Relaxed structures from a DFT study of these cases:
- an O vacancy with added N near the interface of Al2O3 on Ge(001)
- an O vacancy near the interface of Al2O3 on Ge(001)

They can include metastable forms and reference structures, such as a clean host or a free molecule. Learned potentials proposed many of the starting structures, and made any amorphous part.

A periodic cell (Al52Ge96H4NO89, charge -1), relaxed in HSE06:
242
Lattice="11.3521 0 0 0 11.3521 0 0.9681 0.4424 29.8057" pbc="T T T"
O 8.528 8.748 0.085
Ge 5.002 10.573 0.447
Ge 2.05 1.958 0.531
Ge 4.382 4.235 0.489
Ge 7.468 1.429 0.687
Ge 10.589 4.892 0.745
Ge 1.071 6.556 0.814
Ge 7.46 7.46 0.823
Ge 9.874 9.712 0.869
Ge 3.341 0.329 1.91
Ge 5.968 2.947 1.921
Ge 0.297 3.05 1.929
Ge 3.07 5.753 1.961
Ge 5.833 8.808 1.988
Ge 8.838 5.872 2.106
Ge 0.234 8.487 2.08
Ge 8.775 0.079 2.185
Ge 1.742 10.143 3.232
Ge 4.459 7.272 3.34
Ge 10.276 1.575 3.392
Ge 7.325 4.429 3.373
Ge 4.627 1.616 3.509
Ge 1.752 4.328 3.473
Ge 7.333 10.022 3.544
Ge 10.179 7.249 3.628
Ge 0.351 0.16 4.789
Ge 8.789 2.997 4.784
Ge 5.924 5.876 4.789
Ge 3.075 8.706 4.769
Ge 5.976 0.152 4.913
Ge 3.154 2.97 4.914
Ge 0.307 5.769 4.877
Ge 8.764 8.671 4.981
Ge 1.686 7.271 6.245
Ge 4.508 10.081 6.248
Ge 1.72 1.552 6.296
Ge 7.404 1.592 6.279
Ge 10.201 4.385 6.257
Ge 4.548 4.454 6.267
Ge 7.331 7.229 6.312
Ge 10.238 10.136 6.263
Ge 3.13 0.135 7.698
Ge 8.819 0.185 7.702
Ge 0.264 2.987 7.681
Ge 5.964 3.017 7.677
Ge 8.793 5.81 7.678
Ge 3.116 5.863 7.674
Ge 0.265 8.678 7.674
Ge 5.921 8.686 7.689
Ge 4.544 1.58 9.109
Ge 10.219 1.595 9.129
Ge 1.684 4.433 9.097
Ge 7.393 4.406 9.101
Ge 4.516 7.275 9.103
Ge 10.192 7.254 9.105
Ge 1.691 10.088 9.086
Ge 7.36 10.109 9.106
Ge 11.657 0.172 10.495
Ge 3.07 2.968 10.513
Ge 8.787 2.998 10.539
Ge 5.97 5.855 10.459
Ge 11.637 5.869 10.546
Ge 3.084 8.681 10.505
Ge 8.767 8.672 10.525
Ge 5.973 0.193 10.563
Ge 4.532 4.438 11.812
Ge 10.232 4.401 11.935
Ge 7.328 7.247 11.948
Ge 4.468 10.11 11.911
Ge 10.217 10.136 11.875
Ge 1.66 1.55 12.005
Ge 7.401 1.608 12.015
Ge 1.68 7.337 11.993
Ge 3.145 5.823 13.249
Ge 5.892 3.085 13.304
Ge 8.796 5.816 13.316
Ge 5.851 8.685 13.314
Ge 11.557 2.946 13.427
Ge 11.608 8.836 13.398
Ge 3.076 11.46 13.436
Ge 8.924 11.539 13.375
Ge 1.83 4.333 14.648
Ge 7.347 10.12 14.587
Ge 4.553 1.573 14.712
Ge 10.181 7.331 14.681
Ge 7.453 4.329 14.758
Ge 4.457 7.224 14.77
Ge 10.149 1.64 15.047
Ge 1.574 10.228 15.055
Ge 11.779 5.906 15.814
Ge 6.38 0.538 15.888
Ge 6.273 6.072 15.995
Ge 8.57 8.624 16.028
Ge 3.099 2.857 16.194
Ge 2.762 8.381 16.182
Ge 7.993 2.381 16.268
O 7.44 7.321 16.63
Ge 0.565 0.721 16.654
O 1.535 7.047 16.809
H 11.035 5.26 17.002
N 1.734 2.07 17.187
H 5.941 11.536 17.298
O 6.728 3.213 17.402
O 3.998 3.766 17.356
O 9.138 9.483 17.411
O 3.624 9.12 17.478
O 5.908 5.86 17.746
O 8.821 1.922 17.869
O 6.532 9.194 18.234
O 11.246 11.519 18.289
Al 5.411 4.209 18.371
Al 6.632 7.362 18.53
Al 0.942 6.769 18.57
Al 1.518 3.147 18.691
O 1.691 5.048 18.711
Al 4.832 9.211 18.679
Al 7.299 2.419 18.949
O 1.061 8.46 18.95
Al 8.341 9.363 19.005
O 5.989 1.335 19.244
Al 10.064 1.568 19.188
O 11.166 3.036 19.26
O 10.762 6.191 19.376
O 8.149 7.558 19.387
Al 11.545 9.906 19.401
O 5.087 7.705 19.549
O 6.712 3.913 19.762
O 4.437 4.716 19.796
O 10.003 9.156 19.893
O 4.502 10.447 19.901
O 7.759 10.699 20.065
O 8.523 2.01 20.215
O 2.473 2.983 20.172
Al 2.75 4.899 20.202
Al 6.075 11.326 20.214
Al 11.027 4.594 20.285
Al 9.771 7.416 20.346
O 10.32 0.413 20.648
O 1.401 10.68 20.656
O 2.94 6.599 20.953
Al 5.656 4.373 21.134
Al 3.14 10.479 21.062
O 1.152 4.918 21.233
Al 4.53 7.472 21.214
O 9.729 4.327 21.334
Al 8.619 11.628 21.387
Al 8.489 3.196 21.573
Al 11.698 0.359 21.715
O 5.652 6.11 21.673
O 11.197 7.309 21.735
Al 2.725 2.412 21.845
Al 1.435 6.537 21.908
O 8.755 7.084 21.851
O 3.454 0.646 22.004
O 4.508 3.284 22.041
O 3.534 8.984 21.979
O 6.269 11.509 21.994
O 6.227 8.503 22.124
O 0.977 1.857 22.324
O 7.15 4.096 22.348
Al 7.056 6.973 22.288
O 8.759 1.667 22.532
O 8.511 10.319 22.71
Al 10.043 7.048 23.05
Al 4.909 0.592 23.051
Al 6.768 9.856 23.109
O 11.321 10.821 23.196
O 2.56 3.218 23.507
O 1.782 6.586 23.567
Al 3.882 9.049 23.74
Al 4.279 3.437 23.794
O 7.373 6.389 23.947
O 5.121 10.37 23.867
Al 0.894 2.652 24.05
Al 9.781 10.202 23.988
Al 7.09 4.526 24.083
Al 8.861 1.8 24.245
O 10.031 8.412 24.182
O 4.828 1.814 24.306
O 10.396 5.769 24.261
O 10.3 2.836 24.427
O 4.437 7.586 24.404
O 5.283 4.738 24.529
O 7.377 2.706 24.585
O 2.612 9.985 24.646
Al 1.07 10.87 24.605
Al 12.146 5.885 24.716
O 7.138 9.079 24.836
O 9.051 11.545 24.986
O 1.323 1.2 25.066
O 0.857 4.2 25.189
Al 9.947 4.353 25.373
Al 4.898 6.31 25.433
Al 7.637 7.42 25.363
O 8.163 4.666 25.649
O 11.223 10.024 25.605
Al 10.72 8.209 25.936
Al 5.188 1.447 26.043
O 12.048 6.963 26.122
O 6.589 11.7 26.163
Al 7.32 3.198 26.323
Al 6.43 9.947 26.262
O 9.038 7.605 26.405
Al 3.27 10.124 26.364
O 3.729 0.563 26.464
O 6.338 6.848 26.472
O 2.756 3.076 26.683
O 3.768 5.857 26.726
Al 8.408 11.651 26.715
Al 2.123 1.419 26.759
O 5.678 2.941 26.821
O 8.508 2.107 26.943
Al 0.901 3.811 26.962
O 10.441 4.016 27.044
O 2.772 8.492 26.974
O 4.894 9.586 26.966
O 1.699 10.947 27.224
Al 2.153 6.82 27.266
O 7.923 9.941 27.316
Al 11.266 10.53 27.44
O 11.937 2.141 27.5
Al 3.438 4.339 27.625
O 9.992 11.707 27.574
O 10.707 8.861 27.658
Al 10.139 2.243 27.768
O 1.76 5.075 27.864
Al 8.975 8.638 27.927
Al 6.39 6.808 28.278
Al 3.884 8.599 28.438
O 6.239 5.185 28.899
O 7.995 7.456 28.906
H 5.532 10.526 28.899
O 2.596 1.341 29.02
O 2.546 7.307 28.976
Al 2.137 11.02 28.99
O 5.248 7.774 29.072
H 10.976 5.054 29.178
O 11.775 10.756 29.298
O 9.609 2.573 29.434
O 3.943 3.768 29.379
O 3.297 9.903 29.459
O 7.292 0.752 29.711

A periodic cell (Al52Ge96H4NO89, charge +1), relaxed in HSE06:
242
Lattice="11.3521 0 0 0 11.3521 0 0.9681 0.4424 29.8057" pbc="T T T"
O 8.535 8.742 0.088
Ge 5.015 10.562 0.427
Ge 2.064 1.958 0.52
Ge 4.392 4.231 0.476
Ge 7.47 1.424 0.669
Ge 10.606 4.88 0.728
Ge 1.08 6.549 0.804
Ge 7.473 7.448 0.821
Ge 9.883 9.709 0.861
Ge 3.358 0.319 1.887
Ge 5.977 2.939 1.906
Ge 0.317 3.045 1.919
Ge 3.086 5.75 1.944
Ge 5.848 8.802 1.976
Ge 8.859 5.859 2.092
Ge 0.25 8.481 2.063
Ge 8.785 0.076 2.168
Ge 1.767 10.128 3.204
Ge 4.48 7.26 3.319
Ge 10.299 1.561 3.369
Ge 7.35 4.411 3.352
Ge 4.646 1.601 3.489
Ge 1.777 4.321 3.456
Ge 7.352 10.014 3.526
Ge 10.2 7.237 3.61
Ge 3.098 8.693 4.744
Ge 0.378 0.142 4.759
Ge 8.82 2.984 4.761
Ge 5.95 5.861 4.761
Ge 6 0.141 4.896
Ge 3.181 2.958 4.893
Ge 0.332 5.757 4.858
Ge 8.788 8.661 4.958
Ge 4.584 4.438 6.239
Ge 10.236 4.365 6.236
Ge 1.72 7.254 6.218
Ge 4.536 10.059 6.221
Ge 10.273 10.117 6.234
Ge 1.751 1.53 6.263
Ge 7.442 1.574 6.251
Ge 7.361 7.208 6.28
Ge 6.007 3.003 7.646
Ge 8.825 5.791 7.65
Ge 3.156 5.85 7.645
Ge 0.298 8.657 7.647
Ge 3.162 0.116 7.669
Ge 8.86 0.165 7.673
Ge 0.309 2.963 7.653
Ge 5.951 8.659 7.659
Ge 4.592 1.556 9.062
Ge 10.266 1.571 9.097
Ge 1.74 4.407 9.057
Ge 7.434 4.387 9.077
Ge 4.559 7.249 9.083
Ge 10.231 7.226 9.073
Ge 1.731 10.06 9.053
Ge 7.4 10.077 9.059
Ge 6.015 0.16 10.509
Ge 3.153 2.965 10.478
Ge 8.837 2.973 10.51
Ge 6.017 5.83 10.45
Ge 11.677 5.824 10.499
Ge 8.799 8.647 10.491
Ge 3.121 8.656 10.482
Ge 0.356 11.503 10.472
Ge 4.609 4.407 11.824
Ge 10.265 10.1 11.826
Ge 1.76 1.525 11.94
Ge 10.29 4.357 11.908
Ge 7.373 7.221 11.933
Ge 1.727 7.269 11.935
Ge 4.53 10.082 11.863
Ge 7.445 1.571 11.956
Ge 3.187 5.781 13.243
Ge 5.981 3.026 13.313
Ge 8.889 5.805 13.302
Ge 5.889 8.667 13.304
Ge 11.628 8.751 13.317
Ge 8.941 11.496 13.338
Ge 11.646 2.903 13.398
Ge 3.181 11.472 13.392
Ge 7.402 10.075 14.587
Ge 4.67 1.53 14.749
Ge 1.88 4.3 14.657
Ge 7.539 4.322 14.733
Ge 4.489 7.205 14.738
Ge 10.235 7.306 14.699
Ge 1.629 10.169 14.842
Ge 10.34 1.457 14.948
Ge 11.811 5.865 15.828
Ge 6.436 0.425 15.972
Ge 6.311 6.051 16.018
Ge 8.591 8.573 16.04
Ge 3.118 2.762 16.174
Ge 2.751 8.355 16.188
Ge 7.793 2.467 16.469
O 7.491 7.249 16.645
Ge 0.767 0.488 16.706
O 1.504 7.063 16.833
H 11.066 5.19 16.995
N 1.818 1.893 17.145
O 6.368 3.146 17.378
O 9.08 9.502 17.393
H 5.95 11.479 17.379
O 3.56 9.138 17.472
O 3.647 3.636 17.625
O 5.823 5.856 17.735
O 8.681 2.299 18.057
O 11.669 10.918 18.073
O 6.444 9.138 18.198
Al 5.211 4.254 18.42
Al 1.792 3.128 18.608
Al 0.968 6.731 18.611
Al 6.576 7.36 18.593
Al 4.756 9.171 18.703
O 1.668 5.076 18.811
Al 7.022 2.391 19.024
O 11.361 3.062 19.034
Al 8.359 9.36 19.009
O 5.796 1.21 19.168
O 1.254 8.298 19.197
O 10.722 6.19 19.34
O 8.126 7.572 19.4
Al 11.688 9.747 19.411
Al 9.838 2.218 19.583
O 5.03 7.674 19.588
O 6.545 3.926 19.729
O 10.053 9.141 19.848
O 4.344 4.806 19.853
O 4.438 10.387 19.936
Al 11.157 4.572 20.071
O 7.704 10.637 20.059
O 2.481 3.022 20.245
Al 6.018 11.261 20.221
Al 2.681 4.922 20.342
Al 9.77 7.418 20.35
O 8.088 1.886 20.369
O 10.24 0.69 20.576
O 9.723 3.739 20.719
O 1.343 10.682 20.704
O 2.924 6.573 21.095
Al 3.084 10.471 21.104
Al 5.594 4.425 21.157
O 1.034 4.964 21.29
Al 4.496 7.485 21.282
Al 8.518 11.648 21.378
Al 11.605 0.431 21.665
Al 8.381 3.104 21.651
O 5.634 6.126 21.709
O 11.139 7.363 21.727
O 8.753 6.962 21.829
Al 2.714 2.385 21.885
Al 1.37 6.606 21.938
O 3.442 0.648 22.018
O 3.501 8.984 22.013
O 6.259 11.522 21.985
O 4.55 3.286 22.072
O 6.234 8.506 22.12
O 0.958 1.883 22.329
O 7.226 4.206 22.342
Al 7.052 6.972 22.3
O 8.791 1.653 22.595
O 8.485 10.324 22.693
Al 4.903 0.596 23.061
Al 10.016 7.089 23.069
Al 6.752 9.85 23.129
O 11.263 10.875 23.163
O 2.565 3.238 23.506
O 1.686 6.7 23.597
Al 4.285 3.445 23.822
Al 3.849 9.061 23.768
O 5.107 10.373 23.864
O 7.378 6.428 23.964
Al 9.754 10.236 23.98
Al 0.886 2.682 24.056
Al 7.091 4.576 24.109
O 10.365 5.774 24.241
O 9.99 8.443 24.185
O 4.822 1.816 24.317
Al 8.857 1.822 24.31
O 10.284 2.883 24.429
O 4.424 7.588 24.388
O 5.287 4.762 24.533
O 7.362 2.756 24.566
O 2.584 10.013 24.643
Al 1.04 10.901 24.566
Al 12.109 5.914 24.734
O 7.122 9.103 24.848
O 9.021 11.549 25.001
O 1.307 1.222 25.053
O 0.86 4.228 25.184
Al 9.921 4.384 25.396
Al 4.888 6.333 25.442
Al 7.629 7.453 25.383
O 11.208 10.053 25.585
O 8.143 4.698 25.675
Al 10.708 8.244 25.943
Al 5.169 1.455 26.06
O 12.009 6.972 26.148
O 6.573 11.717 26.183
Al 7.297 3.223 26.323
Al 6.411 9.964 26.28
O 9.034 7.625 26.414
Al 3.236 10.141 26.367
O 3.711 0.574 26.465
O 6.326 6.875 26.478
O 2.75 3.089 26.67
O 3.756 5.87 26.723
Al 8.39 11.658 26.731
Al 2.11 1.433 26.751
O 5.661 2.957 26.825
O 8.517 2.129 26.882
Al 0.899 3.829 26.958
O 10.441 4.043 27.05
O 2.752 8.502 26.967
O 4.868 9.599 26.963
O 1.683 10.965 27.221
Al 2.137 6.83 27.268
O 7.904 9.95 27.33
Al 11.254 10.562 27.432
O 11.926 2.156 27.484
Al 3.438 4.348 27.618
O 9.973 11.73 27.584
O 10.696 8.899 27.654
Al 10.132 2.263 27.755
O 1.76 5.083 27.869
Al 8.97 8.655 27.937
Al 6.385 6.823 28.283
Al 3.877 8.612 28.431
O 6.242 5.193 28.889
O 7.994 7.46 28.909
H 5.538 10.507 28.884
O 2.587 1.356 29.01
O 2.547 7.319 28.971
Al 2.129 11.034 28.985
O 5.24 7.788 29.075
H 10.98 5.033 29.168
O 11.768 10.778 29.296
O 9.584 2.595 29.412
O 3.951 3.769 29.374
O 3.29 9.918 29.454
O 7.301 0.744 29.689
